## hydroxylated α-Al2O3(0001), with 15.3 bridging OH per nm², O atom (in C4H10AlO4; bonded to 2 O) of the adsorbed product of the step O-AlMe(OiPr)* + O3 → O-Al(OiPr)(OOOMe)* (earlier: AlMe2(OiPr) monomer binds at O-H and loses Me as CH4), coverage 0.73 per nm²
r²SCAN ΔSCF on r²SCAN+rVV10 geometries results
remark: not checked against measurements; the product may have lower forms; less sure, as electrons probably drifted into a level that the hole pulls down
core-level O 1s binding-energy shift relative to O bonded to 2 O in gaseous O3: -8.60 eV
final-state (screening) contribution to the O 1s core-level binding-energy shift relative to O bonded to 2 O in gaseous O3: -2.39 eV

## TaAl3 (space group I4/mmm), D0₂₂ structure, uniaxial strain (not stress) normal to (001), lateral lattice constrained
r2SCAN results
lowest normal-mode frequency of a small supercell at tensile strain ε = 12% (centre-of-mass translations omitted, negative for an unstable mode): 1.88 THz
lowest normal-mode frequency of a small supercell at tensile strain ε = 15% (centre-of-mass translations omitted, negative for an unstable mode): 0.70 THz

## the aqueous cleavage of the Ti-O bond of Ti(OH)3-OTi(OH)3 (a cluster model of TiO2) by HF2⁻ with NH4⁺, 3 further explicit waters, etchant at 1 mol/L, its parts already together, a path on which the metal first binds the new group
ωB97M-V/C-PCM//B3LYP-D4 results
remark: this method missed its lab check; includes the metal's uptake of water; the metal may hold too few waters; forms with a further bridge, which can be much lower, were left out
free energy of the pre-reaction complex with respect to the isolated reactants at 25 °C: -3.5 kJ/mol
ΔG_TS1 referenced to the separate reactants (Ti–F bond making and H transfer, T = 25 °C): 0.0 kJ/mol
free energy of intermediate 1 (bond not yet cleaved, new ligand other than water bound to the metal) at 25 °C with respect to the separated reactants: -40.5 kJ/mol
ΔG(separated reactants → transition state 2) for forming the Ti–F bond at 25 °C: -24.1 kJ/mol
relative free energy of the bond-intact second intermediate bearing a new non-aqua ligand on the metal (25 °C, sum of isolated reactants set to zero): -79.0 kJ/mol
G_rel of the 3rd TS (H transfer, T = 25 °C, zero at separated reactants): -5.5 kJ/mol

## AlH(N(CH3)2)2 on the Al-terminated NiAl(100) surface
rev-vdW-DF2 results
vibrational zero-point energy change accompanying adsorption: 0.05 eV
adsorption-induced work function change at a coverage of one adsorbate per 1.0 nm²: -0.57 eV
top harmonic vibrational frequency of the adsorbed species: 2977 cm⁻¹

## Te-substituted AlN (P63mc, N-site dopant fraction 2.78%, dopant concentration 1.3×10²¹ cm⁻³), neutral dopant array, unrelaxed cell (undoped r2SCAN lattice), site symmetry m, SOC off
HSE06 on r²SCAN geometries results
remark: not checked against measurements
root-mean-square matrix element for electron scattering by dopants, multiplied by the cell volume, at wavevector transfer 0.63 Å⁻¹ and 0.80 eV from the band edge: 68 eV Å³

## a single Mn adatom at an A step (with a square microfacet) of Au(111)
transition-state theory on RPBE with r²SCAN+rVV10's prefactor results
remark: the same calculation in r2SCAN+rVV10 missed its lab check on barriers; the prefactor is assumed, and may be tenfold off; only a scale, as the barrier is under 3 kT
exchange-mediated step-descent rate per path, 25 °C: 1.4e+12 s⁻¹
exchange-mediated step-descent rate per path, 100 °C: 1.4e+12 s⁻¹
exchange-mediated step-descent rate per path, 250 °C: 1.5e+12 s⁻¹
exchange-mediated step-descent rate per path, 400 °C: 1.5e+12 s⁻¹

## hydrogen-covered 2×1 silicon (001) surface, band of the Si-H stretch of SiH bonded to B and two Si (one mode per cell) at the reacting site after the step BH3(g) + H* → BH2* + H2(g) (at a surface Si atom), in-plane cell area of 2.4 nm²
rev-vdW-DF2 results
remark: not checked against measurements; other bonds also changed, which the equation doesn't show; the product may have lower forms
out-of-plane IR intensity per cell: 8.6 km/mol

## α-cristobalite SiO2(101) with 4.9 single silanols per nm², band of the symmetric Ga-O stretch of OH bonded to Ga (mixed with the Ga-O stretch of O bonded to Ga and Si; one mode per cell) at the reacting site before the step Ga-O-H* + HfCl4 → Ga-O-HfCl3* + HCl (earlier: GaMe3 binds at O-H and loses Me as CH4, then H2O replaces the grafted group's Me with OH, releasing CH4 (twice)), 1.6 nm² cell
rev-vdW-DF2 results
remark: not checked against measurements; less sure, as it couples to atoms that were held
out-of-plane IR intensity per cell: 13 km/mol

## gaseous Mn(EtCp)(OH)⁺, quintet, cation of: (ethylcyclopentadienyl)(hydroxo)manganese
ωB97X-D3(BJ) results
Hirshfeld charge on Mn: 0.54 e
q_Hirshfeld(EtCp): 0.61 e
Hirshfeld charge on the OH ligand: -0.16 e
unpaired spin population on manganese from Hirshfeld analysis: 4.04
EtCp ligand Hirshfeld spin population: -0.22
unpaired spin population on the hydroxyl ligand from Hirshfeld analysis: 0.18

## aqueous-phase scission of the tungsten–oxygen bond in WO2(OH)-OWO2OH (a molecular model for WO3) by the F⁻ ion, with 2 extra explicit water molecules and 1 M etchant, route where the new group first attaches to the metal
PBE0-D3(BJ)/SMD//B3LYP-D4 results
remark: this method missed its lab check; includes the metal's uptake of water; the metal may hold too few waters; forms with a further bridge, which can be much lower, were left out
free energy of the pre-reaction complex with respect to the isolated reactants at 25 °C: -55.9 kJ/mol
ΔG‡(TS1) vs. separated reactants (W–F formation, 25 °C): -38.1 kJ/mol
Gibbs energy with respect to the infinitely separated reactants of the intermediate with the bond intact and a new group other than water coordinated to the metal at 25 °C: -79.0 kJ/mol
Gibbs free energy of TS2 (W–O bond cleavage with H transfer) relative to the separated reactants at 25 °C: -45.7 kJ/mol
Gibbs energy ΔG of the post-reactive complex relative to the reactants at infinite separation (25 °C): -60.0 kJ/mol

## bare β-Si3N4(10-10), surface N atom (bonded to 3 Si; 2.0 Å below the adsorbate-free surface's top heavy atom) beside reacted GaMe3 (split into CH3Ga (on N) and 2 × CH3 (on Si)), coverage 0.76 per nm²
r²SCAN on r²SCAN+rVV10 geometries results
remark: other products may be lower
N Bader charge (ground state): -2.31 e
final-state partial charge on N from Bader analysis, including the charge of the core hole: -1.73 e

## gaseous Te(iPr)F, name: fluoro(isopropyl)tellurium
binary-encounter-Bethe (BEB) theory on G0W0 levels//ωB97X-D3(BJ) results
remark: not checked against measurements
electron-impact total ionization cross section (TICS) at 10 eV: 0.526 Å²
electron-impact total ionization cross section (TICS) at 12 eV: 1.26 Å²
electron-impact total ionization cross section (TICS) at 15 eV: 2.67 Å²
electron-impact total ionization cross section (TICS) at 20 eV: 5.86 Å²
electron-impact total ionization cross section (TICS) at 30 eV: 10.5 Å²
electron-impact total ionization cross section (TICS) at 50 eV: 14.1 Å²